Computed values

We ran r2SCAN+rVV10 on a surface Al atom (bonded to F and 3 O, and to O of the adsorbate; 1.5 Å below the adsorbate-free surface's top heavy atom) beside intact adsorbed AlMe2(OiPr) on F/a-Al2O3 at 7.2 F atoms nm⁻² (θ = 0.90 nm⁻²) (remark: one small patch, and a learned potential made the glass; the surface is metastable, as it has a lower form; a bond of the surface opens) and found that its d(Al–F) is 1.82 Å, its smallest bond length d(Al–O) is 1.85 Å, its longest Al–O bond length is 1.97 Å and its Al–O(ads) bond length is 1.82 Å.